Computed values

the gas-phase oxidative addition Ir(acac)(CO)2 + SiH2Cl2 → Ir(SiH2Cl)(acac)Cl(CO)2, acac: acetylacetonate
functional: transition-state theory with Eckart tunneling on ωB97M-V//ωB97X-D3(BJ)
remark: this method missed its lab check on rates; part of the path wasn't followed, so the barrier may be higher; may be far slower at low pressure
decadic logarithm of the reaction rate constant in cm³ per molecule per second at 100 °C in the high-pressure limit: -26.8
decadic logarithm of the reaction rate constant in cm³ per molecule per second at 200 °C in the high-pressure limit: -24.4
decadic logarithm of the reaction rate constant in cm³ per molecule per second at 300 °C in the high-pressure limit: -22.7
decadic logarithm of the reaction rate constant in cm³ per molecule per second at 400 °C in the high-pressure limit: -21.6

wurtzite AlN with Mg on 12.5% of the cation sites and Si on 12.5% of the cation sites, stress-free, one quasi-random Al36Mg6Si6N48 cell, lowest unconstrained path found for polarization reversal in 48 formula units
functional: DFT-LDA
remark: not checked against measurements
energy barrier for polarization reversal: 78.5 meV per formula unit

amorphous InGaZnO4, O atom (bonded to 3 In and 1 Ga; 2.86 Å from the defect) at interstitial H (charge +1; as a hydroxyl; nearest metals Ga at 2.5 Å, Zn at 2.5 Å, Zn at 2.7 Å, Ga at 2.8 Å and Ga at 3.0 Å)
functional: r2SCAN meta-GGA
remark: not checked against measurements; a learned potential made the glass; includes a lasting rearrangement of the glass; without the cell's charged background, about 0.2 eV higher per unit of positive charge; with the core hole its sign may differ
initial-state contribution to the O 1s binding energy shift from the average over O atoms in the defect-free film: 0.06 eV
initial-state O 1s core-level shift (CLS) from the same atom's binding energy in the pristine structure: -0.01 eV

gaseous GaBr3(CO)⁻, doublet, anion of: tribromo(carbonyl)gallium
functional: ωB97X-D3(BJ)
vibrational zero-point energy: 0.244 eV
harmonic wavenumber of the lowest-frequency vibration: 42 cm⁻¹
highest harmonic vibrational frequency: 1900 cm⁻¹

interstitial H in amorphous In-Ga-Zn oxide (In:Ga:Zn = 2:3:1), mean over sites
functional: HSE06 hybrid DFT
remark: a learned potential made the glass; not checked against measurements
lowest barrier for a single proton hop to another O in the +1 charge state: 0.64 eV

indium gallium oxide (amorphous, 3 In per 1 Ga), Ga atom (bonded to 4 O; 2.89 Å from the defect) at an O vacancy holding two H (charge 0; as two H on metals; the missing O was bonded to 1 In and 2 Ga; nearest metals Ga at 1.8 Å, In at 2.2 Å, Ga at 2.5 Å, Ga at 2.9 Å and Ga at 3.5 Å)
functional: LAK on r2SCAN geometries
remark: such values missed their lab check; a learned potential made the glass
C_Q (e²qQ/h) of ⁷¹Ga: 11.1 MHz

MeOH adsorbed on Ru(0001), with a full layer of H in fcc hollows, associative (non-dissociative) adsorption at 0.99 nm⁻²
functional: r2SCAN+rVV10
adsorption-induced deformation energy of the surface: 0.02 eV
deformation energy of the adsorbate: 0.00 eV
ΔE_int of the deformed adsorbate and slab: -0.33 eV
non-local van der Waals contribution to the adsorption energy: -0.20 eV
change in zero-point energy upon adsorption: 0.03 eV
highest normal-mode wavenumber of the adsorbate in the harmonic approximation: 3780 cm⁻¹

gas-phase dissociative electron attachment e⁻ + GeHMe3 → GeHMe2⁻ + CH3
functional: r2SCAN-D4//ωB97X-D3(BJ)
remark: not checked against measurements
thermochemical onset at 0 K: 1.94 eV